Calculated properties

Task: estimate the DFT-r2SCAN result for phenakite-type LiZnPO4.
Answer: gap slope with pressure 44.2 meV/GPa, computed gap slope with log volume -3.82 eV, computed least direct gap slope with log volume -3.82 eV and hydrostatic bulk modulus 86.5 GPa